When a substitutional Cu impurity at the Co site (Cu_{Co}) (6-fold site) in Co2Al5 (No. 194) (substitution level 1/8) is calculated with DFT (PBEsol), the energy of substitution is 1.5 eV.

When a substitutional Pt impurity at the Hg site (Pt_{Hg}) in cinnabar-type HgSe (substitution level 1/12) is calculated with optB88-vdW (remark: doubtful: it includes the strain energy of another functional's geometry), the energy of substitution is 0.7 eV.

We ran DFT (PBEsol) on a substitutional As impurity at the Sn site (As_{Sn}) in AuAgSn4 (No. 12) (substitution level 1/16) and found that its energy of substitution is 0.4 eV.

When a substitutional Cd impurity at the Ga site (Cd_{Ga}) in Ag6ZnGa (No. 123) (substitution level 1/4) is calculated with PET-OMAD-S (machine-learned potential), the energy of substitution is -0.1 eV.

We ran r2SCAN+rVV10 on Nb substituting for Ti in TiVFeCo (F-43m) (1 in 8) (remark: doubtful) and found that its energy of substitution is 0.7 eV.

We ran WC on a substitutional Mn impurity at the Ag site (Mn_{Ag}) in BaAgTeF (No. 129) (substitution level 1/8) (remark: doubtful: it includes the strain energy of another functional's geometry) and found that its energy of substitution is 1.3 eV.

When a substitutional Te impurity at the Sb site (Te_{Sb}) (site 2 of 2) in Ga2Al2As3Sb (No. 8) (substitution level 1/6) is calculated with hybrid DFT (HSE06) (remark: doubtful: it includes the strain energy of another functional's geometry), the energy of substitution is 0.6 eV.

When a substitutional Y impurity at the Sc site (Y_{Sc}) (site 3 of 4) in Sc5Ga3 (No. 12) (substitution level 1/20) is calculated with r2SCAN+SOC (remark: doubtful: it includes the strain energy of another functional's geometry), the energy of substitution is 0.0 eV.

When a substitutional Nb impurity at the Ti site (Nb_{Ti}) in TiCo2Al (No. 123) (substitution level 1/8) is calculated with DFT (r2SCAN), the energy of substitution is 0.9 eV.

When Zn substituting for Cd in Pb2CdSn3S6 (P-1) (1 in 4) is calculated with DFT (LDA) (remark: doubtful: it includes the strain energy of another functional's geometry), the energy of substitution is 0.1 eV.

We ran DFT (LDA) on C substituting for Ge (next to 4 Si) in SnSiGe2 (P-4m2) (1 in 16) and found that its energy of substitution is 2.1 eV.

When a substitutional Pb impurity at the Ge site (Pb_{Ge}) in Fe3Ge (No. 221) (substitution level 1/8) is calculated with SevenNet-l3i5 (machine-learned potential), the energy of substitution is 2.2 eV.

We ran DFT (r2SCAN) on a substitutional Ge impurity at the Cd site (Ge_{Cd}) in Sr2PbO4-type Cd2SnO4 (substitution level 1/8) and found that its energy of substitution is 1.2 eV.

We ran hybrid DFT (HSE06) on Se substituting for Br in Fr2LaAgBr6 (Fm-3m) (1 in 18) (remark: doubtful: it includes the strain energy of another functional's geometry) and found that its energy of substitution is 2.8 eV.

When a substitutional Mg impurity at the Sn site (Mg_{Sn}) in AuInSn (No. 131) (substitution level 1/8) is calculated with r2SCAN-L (remark: doubtful: it includes the strain energy of another functional's geometry), the energy of substitution is -0.8 eV.

We ran PET-MAD-S 1.6 (machine-learned potential) on a substitutional Cu impurity at the Ca site (Cu_{Ca}) (site 2 of 2) in Ca2ScAgTe4 (No. 10) (substitution level 1/8) and found that its energy of substitution is 4.1 eV.

When Si substituting for Ga (site 3 of 7) in Ga7P4As2Sb (R3m) (1 in 21) is calculated with r2SCAN+SOC (remark: doubtful: it includes the strain energy of another functional's geometry), the energy of substitution is 1.8 eV.

When a substitutional vanadium impurity at the Nb site in ζ-Nb2O5 (substitution level 1/8) is calculated with r2SCAN+D3(BJ)-ATM, the energy of substitution is 1.8 eV.

We ran PET-OMat-S (machine-learned potential) on S substituting for Te in CsLaTe2 (R-3m) (1 in 14) and found that its energy of substitution is -0.6 eV.

When a substitutional As impurity at the Sb site (As_{Sb}) in RbKNaSb (No. 164) (substitution level 1/8) is calculated with DFT (PBEsol), the energy of substitution is 0.4 eV.

When a substitutional In impurity at the Ga site (In_{Ga}) (site 1 of 2) in Ga2AlAs3 (No. 20) (substitution level 1/8) is calculated with DFT (PBEsol) (remark: doubtful: it relaxed to a cell whose proportions differ from the given one's by over 8%), the energy of substitution is 0.4 eV.

We ran DFT (PBEsol) on a substitutional Ta impurity at the Ti site (Ta_{Ti}) (14-fold site) in TiW (No. 139) (substitution level 1/16) and found that its energy of substitution is 0.0 eV.

When Pb substituting for Ir in L10 VIr (P4/mmm) (1 in 16) is calculated with DFT (PBEsol), the energy of substitution is 2.1 eV.

When a substitutional Ni impurity at the Co site (Ni_{Co}) in CoSi4 (No. 152) (substitution level 1/6) is calculated with N12, the energy of substitution is 0.8 eV.